## bare TiN(100) versus amorphous SiO2 with 4.1 OH per nm², initial uptake of WF6 after the inhibitor (dimethylamino)trimethylsilane (100 Pa; a full layer wherever it stays), precursor at 10 Pa
transition-state theory on rev-vdW-DF2//r²SCAN+rVV10 (no better than guessing on published processes) results
remark: this method missed its lab check on sticking probabilities; first steps on ideal surfaces, not a film's selectivity; one patch of a glass that a learned potential made; the limits are for a further step that takes 1 s or no time; the slab has a lower form; this approach missed its lab check on selectivity
lower-bound log₁₀ uptake-rate ratio, TiN(100)/SiO2, at 250 °C: 13.7
upper end of the estimated range of log10 of the TiN(100)-to-SiO2 uptake rate ratio at 250 °C: 19.5